DFT (r2SCAN) run on β-BaZn2As2, (001) surface, terminated by a half-occupied layer of Ba over As finished: outward displacement of the outermost Ba atoms relative to the slab centre = -0.66 angstrom
r²SCAN with HSE06 band edges run on zinc-blende AlAs (F-43m), As on Al's site finished: unpaired electron number in the q = +2 state = 0.00, unpaired electron number in the q = +1 state = 1, unpaired electron number in the q = 0 state = 0.00